Compound & Symmetry & Case & Theory & Result \\
\hline
Na2BaSnO4 & P-6m2 & on the lattice of Na2PbSnO4 & PBEsol & density of states within about 0.2 eV of the Fermi level 0.116 states/eV per atom \\
Ag-In compound Ag$_{7}$In$_{3}$ & P3m1 & (0001) biaxial strain, ε = -1.5% & PBE+D3(BJ) & density of states within about 0.2 eV of the Fermi level 0.324 states/eV per atom; mean in-plane stress, positive in tension -2.274 GPa \\
zinc-blende GaBi & F-43m & - & PW91 & density of states within about 0.2 eV of the Fermi level 0.104 states/eV per atom \\
Ni-Ag-Sn compound Ni$_{2}$AgSn & Fm$\bar{3}$m & +1.5% uniaxial strain parallel to [111] & PBEsol & density of states within about 0.2 eV of the Fermi level 0.554 states/eV per atom; mean Fermi velocity 6.242 10⁵ m/s; energy relative to the unstrained cell 1.857 meV/atom; uniaxial stress, positive in tension 2.779 GPa \\
Hg$_{2}$AsI & R3m & (0001) biaxial strain, ε = -1.6% & PBEsol & density of states within about 0.2 eV of the Fermi level 0.106 states/eV per atom; energy relative to the unstrained cell 4.993 meV/atom; mean in-plane stress, positive in tension -1.529 GPa \\
W-Nb-Pt-Ag compound W$_{3}$Nb$_{3}$PtAg & Pmmm & with the lattice vectors of W$_{3}$Mo$_{3}$PtAg & PBEsol & density of states within about 0.2 eV of the Fermi level 0.946 states/eV per atom \\
Ba-Al-In compound Ba$_{3}$Al$_{2}$In$_{2}$ & Immm & - & r2SCAN & density of states within about 0.2 eV of the Fermi level 0.945 states/eV per atom \\
TaNbAsP & Imm2 & +2.4% biaxial strain in the (001) plane & PBE & density of states within about 0.2 eV of the Fermi level 0.184 states/eV per atom; energy relative to the unstrained cell 19.56 meV/atom; mean in-plane stress, positive in tension 7.728 GPa \\